Calculated properties

WC predicts that cubic Ge5C3 in #215 (remark: doubtful: it includes the strain energy of another functional's geometry) has a ΔH_mix from the Fd-3m end members C and Ge of 605.8 meV atom⁻¹.
LDA gives tetragonal GeC3 in #115 (remark: doubtful: the cell and its end members may not have kept one structure) a ΔH_mix from the Fd-3m end members C and Ge of 807.2 meV atom⁻¹.
LAK predicts that cubic Ge7C in #215 (remark: doubtful: it includes the strain energy of another functional's geometry) has a ΔH_mix from the Fd-3m end members C and Ge of 332.0 meV atom⁻¹.